Simulation summary

[TASK] V_O with 2 added H near the a-HfO2/a-InGa3Zn2O8 interface, distance from interface 1 into the amorphous HfO2: 5.8 Å (remark: one site in one model; the passivant doesn't stay bonded at the defect; the same calculation in HSE06 missed its lab check): (+4/+2) charge transition level above the VBM of amorphous InGa3Zn2O8 = 2.37 eV